| Formula | Symmetry | Case | Theory | Remark | Result |
|---|---|---|---|---|---|
| intermetallic LaY4Au5 | P4/mmm, No. 123 | (110) face, 5.0 Å thick | DFT-HSE06 | - | calculated bandgap 0.0 eV |
| intermetallic Mg2RhAl3 | P6_3/mmc, No. 194 | (10-10) face, 4.5 Å thick | PET-OMat-S (machine-learned potential) | - | surface energy σ 0.9 J/m2 |
| ordered Li2S0.5Se0.5 | P4/mmm, No. 123 | (101) face, 13.4 Å thick | vdW-DF2 | doubtful: it includes the strain energy of another functional's geometry | surface energy σ 0.4 J/m2 |
| intermetallic PdNi2Sn | P4/mmm, No. 123 | substitutional Ag impurity at the Pd site (Ag_Pd), 1 in every 8 substituted | DFT-PBEsol | - | ΔE_sub 0.9 eV |
| La5P4Sb | C2/m | - | DFT-PBEsol | - | lowest Γ-point phonon frequency excluding acoustic modes (imaginary reported as negative) 72.78 cm^-1 |
| Mg2LaInSi | I4mm | - | DFT-HSE06 | - | density of electronic states g(E) within roughly 0.4 eV on either side of the Fermi level 0.385 states/eV per atom |
| CaScZnGa | F-43m | (110) surface, 4.9 Å film | DFT (LDA) | - | density of electronic states g(E) within roughly 0.2 eV on either side of the Fermi level 0.799 states/eV per atom |
| hafnium zirconium titanium nitride Hf3Zr2Ti2N7 | C2/m, No. 12 | (001) face, 13.9 Å thick | DFT-HSE06 | - | density of electronic states g(E) within roughly 0.2 eV on either side of the Fermi level 0.327 states/eV per atom |
| strontium palladium gold silicide SrPdAuSi2 | I-4m2, No. 119 | (100) face, 8.7 Å thick | DFT (LDA) | - | work function φ 4.2 eV |
| Ca2RuIrO6 | C2/m | - | DFT (LDA) | - | density of electronic states g(E) within roughly 0.4 eV on either side of the Fermi level 0.664 states/eV per atom; spin polarization near the Fermi level -1.84 %; largest atomic spin magnetic moment 0.106 μB |
| ordered FeTe1.5Se0.5 | Pm, No. 6 | neutral Se-on-Te antisite (Se_Te) (site 2 of 3), 24-atom supercell | DFT-HSE06 | - | mean radial shift ⟨Δr⟩ of the defect's first neighbours (negative if inward) -0.061 Å; max. displacement of host atoms 0.096 Å |
| copper iron sulfide CuFe2S3 | Pnma, No. 62 | substitutional As impurity at the S site (As_S) (next to 2 Cu and 2 Fe), 1 in every 12 substituted | DFT-PBEsol | doubtful: the run may have ended in a false, metastable or unconverged electronic or spin state | density of electronic states g(E) within roughly 0.4 eV on either side of the Fermi level 0.698 states/eV per atom |
| rutile VO2 | P4_2/mnm, No. 136 | substitutional P impurity at the vanadium site (P_V), 1 in every 8 substituted | DFT-HSE06 | - | net spin magnetic moment per cell 8 μB; largest atomic spin magnetic moment 1.357 μB |
| intermetallic CaMg4Rh | Pmma, No. 51 | substitutional Cd impurity at the Mg site (Cd_Mg) (6-fold site), 1 in every 16 substituted | DFT-r2SCAN | - | a 8.682 Å; lattice parameter b 4.193 Å; lattice constant c 7.563 Å; average distance from the impurity site to the 2 nearest atoms 2.715 Å; relative change in mean atomic volume -0.306 % |
| intermetallic PtCo5Al6 | Cmmm, No. 65 | - | PET-OMat-S (machine-learned potential) | - | formation energy per atom -0.7 eV per atom |
| rubidium scandium mercury bromide RbScHgBr6 | P312, No. 149 | neutral Br vacancy (V_Br), 27-atom supercell, referenced to the pure elements | PET-OMat-S (machine-learned potential) | - | formation enthalpy 1.9 eV |